First-principles data

cubic O3Sc2, vacancy-H pair (V(Sc)–H(i)) / PBE0 (remark: the host may rearrange around v_Sc–H_i(+1)) / pair binding energy (V(Sc)[0] + H(i)[+] -> (V(Sc)–H(i))[+], isolated defects minus complex): 1.14 eV
(11-1)-oriented Cu2Ga2STe3 surface (C2), GaTe termination above Te and, on the other side, CuGaTeS termination above Cu / r2SCAN+rVV10 / average surface energy of the two slab faces: 0.51 J/m² / mean surface stress (fxx + fyy)/2 (tension positive): 0.5 N/m
(10-10)-oriented Al3Nb2Ni surface (P63/mmc), Nb2Al termination above 2 Al / DFT (r2SCAN) / surface energy: 2.27 J/m²
Lu2Ru1.5Ti0.5O7 (Fd-3m), random solid solution / DFT (r2SCAN) / avg. NN spacing (Ru–O): 1.99 Å / avg. NN spacing (Ti–O): 1.96 Å
(110)-oriented CuOSc3 surface (P4/mbm), Sc termination above Sc2O2 and, on the other side, Sc2Cu2 termination above Sc / DFT (r2SCAN) / average surface energy of the two slab faces: 1.35 J/m² / mean surface stress (fxx + fyy)/2 (tension positive): 1.4 N/m
(001)-oriented In3Sc2Se6Y surface (C2/m), half a layer of In termination above 3 Se, from the bulk band edges / hybrid DFT (HSE06) / electron affinity (EA): 2.97 eV
α-quartz O2Si (P3221), C-vacancy pair (CSi–VO) / hybrid DFT (HSE06) (remark: C_Si–v_O(+2) may not be converged; C_Si–v_O(0) may not be converged; C_Si–v_O(0) has rearranged away from the named sites) / transition level (0/2+) above Ev: 3.77 eV / transition level (0/2+) below Ec: 4.01 eV
cubic SrTiO3 (Pm-3m), interstitial O, in the growth that favours it most / r2SCAN with HSE06 band edges (remark: further charges may be stable; The perfect crystal gains by a distortion that a defect or a carrier set off in another calculation, so it is probably unstable at 0 K, and these numbers are for the undistorted form) / defect formation enthalpy with the Fermi energy at midgap: 2.72 eV
O15Pb5Ti3Zr2 (Pmm2), Ti vacancy (VTi), site 2h at 0.5 0.31 0.45 / r2SCAN with HSE06 band edges / donor level (0/+) above Ev: 0.45 eV / donor level (0/+) below Ec: 2.90 eV / transition level (4-/0) above Ev: 0.64 eV / transition level (4-/0) below Ec: 2.72 eV
Hf2NiRuSb2 (I-42d), (110) surface, ending in Hf2NiRuSb2 over Hf2NiRuSb2, from the bulk band edges / DFT (r2SCAN) / electron affinity (EA): 3.57 eV
Ba3S7Sb2 (C2/c), F on the S site (FS), site 8f at 0.25 0.1 0.63, in the growth that favours it most / r2SCAN+rVV10 with HSE06 band edges (remark: further charges may be stable) / formation energy in the +1 charge state with the Fermi level at the valence band maximum: 0.01 eV / formation energy in the -1 charge state with the Fermi level at the valence band maximum: 2.50 eV
monoclinic O2Zr (P21/c), N-Sc pair (NO–ScZr) / hybrid DFT (HSE06) (remark: another spin is within 0.1 eV) / total magnetization for charge state q = +2: 0 Bohr magnetons
MgGa2GeN4 (I-42m), Ga on Mg's site, in the growth that favours it most / r2SCAN with HSE06 band edges / formation energy in the +1 charge state with the Fermi level at the valence band maximum: -1.75 eV / formation energy in the 0 charge state with the Fermi level at the valence band maximum: 1.64 eV
monoclinic HfO2, S on the O site (SO) / PBE0 (remark: the host may rearrange around S_O(+6); S_O(+6) may not be converged) / transition level (4+/6+) above Ev: 1.39 eV
ordered Ta0.5Nb0.5O2 (C2/m) / DFT (r2SCAN) / enthalpy of formation: -2.82 eV atom⁻¹
BaP4Te2 (Pnma), Te vacancy (VTe), site 4c at 0.44 0.25 0.44 / r2SCAN+rVV10 with HSE06 band edges / number of unpaired electrons per defect of charge +1: 1 / number of unpaired electrons per defect of charge 0: 0.00 / number of unpaired electrons per defect of charge -2: 0.00
CdMg2Te5Zn2 (I-4m2) / r2SCAN+rVV10 / energy above hull (E_hull): 15 meV per atom / cohesion energy: 2.80 eV atom⁻¹ / volumetric mass density: 4.91 g/cm³ / SOC-corrected formation energy: -0.705 eV atom⁻¹
(111)-oriented L21 GaIr2Mn surface, half a layer of Ga termination above Ir / DFT (r2SCAN) / surface energy: 2.48 J/m²
wurtzite GaN, Be-P pair (BeGa–PN) / DFT (r2SCAN) (remark: Be_Ga–P_N can rearrange into a lower defect) / donor level (0/+) above Ev: 0.07 eV / acceptor level (-/0) above Ev: 0.72 eV
beta-Ga2O3 (C2/m), N-S pair (NO–SO) / DFT (r2SCAN) / metastable transition level (3+/4+) above Ev: -0.16 eV / metastable triple donor level (2+/3+) above Ev: 0.45 eV / metastable double donor level (+/2+) above Ev: 0.24 eV / metastable donor level (0/+) above Ev: 2.38 eV / metastable acceptor level (-/0) above Ev: 1.72 eV
Li2O13Ti6 (C2/m), Cl on the O site (ClO), site 4i at 0.16 0 0.9 / r2SCAN with HSE06 band edges (remark: further charges may be stable) / number of unpaired electrons per defect of charge +1: 0.00 / number of unpaired electrons per defect of charge 0: 1
thortveitite-type O7Si2Y2, P on the Si site (PSi) / DD-RSH-CAM / transition level (-/+) above Ev: 7.11 eV / transition level (-/+) below Ec: 1.52 eV
(101)-oriented Al2GeN4Zn surface (I-42m), half a layer of Zn termination above N, from the bulk band edges / DFT (r2SCAN) / electron affinity (EA): 2.72 eV
Bi3In5S12 (C2/m), Sn on Bi's site, site 4i at 0.45 0 0.29 / r2SCAN with HSE06 band edges / transition level (-/+) above Ev: 0.86 eV / transition level (-/+) below Ec: 1.24 eV
(10-10)-oriented Nb3S6Ti surface (P6322), half a layer of Nb2S4 termination above TiNb2S4 / DFT (r2SCAN) / E_vac − EF: 4.41 eV
Heusler Rh2CuSn (Fm-3m), (100) surface, ending in half a plane of CuSn over 2 Rh / DFT (r2SCAN) / direction-averaged surface stress (tensile positive): 2.1 N/m
(010)-oriented Tutton salt Cs2Cr(SO4)2·6H2O surface, O termination above H, from the bulk band edges / r2SCAN+U / electron affinity (EA): 1.78 eV
CSiZr3 (Cmcm), neutral Zr vacancy (VZr), site 8f at 0 0.37 0.05, Zr-rich / DFT (r2SCAN) / E_f: 4.61 eV
(10-14)-oriented Cr2O12S3 surface (R-3), O termination above CrO2 / r2SCAN+U / surface energy: 0.82 J/m²
(111)-oriented α-Sr surface, Sr termination above Sr / DFT (r2SCAN) / Sr surface-atom displacement along the outward normal, referenced to the slab center: -0.05 Å
cuspidine-type Ga2O9Pr4, O vacancy (VO), site 4e at 0.42 0.0 0.11, in the growth that favours it most / r2SCAN with HSE06 band edges (remark: further charges may be stable) / formation energy in the +2 charge state with the Fermi level at the valence band maximum: -4.83 eV / formation energy in the +1 charge state with the Fermi level at the valence band maximum: -1.37 eV / formation energy in the 0 charge state with the Fermi level at the valence band maximum: 3.06 eV
Bi2CaHfO6 (R3), O vacancy (VO), site 9b at 0.03 0.75 0.61 / r2SCAN with HSE06 band edges (remark: further charges may be stable) / PL FWHM (300 K, hole capture, initial charge 0): 0.53 eV